First-principles data

Q: What does r²SCAN give for tetragonal TaCuGa2 (111) in P4/mmm, No. 123?
A: The surface energy γ is 1.56 J/m2.

Task: estimate the r²SCAN result for orthorhombic Ti3SbN (010) in Cmcm, No. 63.
Answer: surface energy γ 1.27 J/m2

Task: estimate the r2SCAN+rVV10 result for the (210) surface of antiperovskite Sc3InN in Pm-3m.
Answer: surface energy γ 2.04 J/m2

Q: What does r2SCAN+rVV10 give for orthorhombic K2SiAs2 (110) in Ibam, No. 72?
A: The surface energy γ is 0.33 J/m2.

Task: estimate the r²SCAN result for orthorhombic AgHg2BS4 (110) in Pmn2_1, No. 31.
Answer: surface energy γ 0.19 J/m2

Task: estimate the r²SCAN result for trigonal Ni15CuSi24 (01-11) in P3m1, No. 156 (spin-restricted).
Answer: surface energy γ 1.78 J/m2

Q: What does r²SCAN give for the (0001) surface of Tb6FeBi2 in P-62m?
A: The surface energy γ is 1.07 J/m2.

Q: What does r2SCAN+rVV10 give for the (010) surface of Ba2Sb3 in P21/c (remark: perhaps lowered by a distortion)?
A: The surface energy γ is 0.57 J/m2.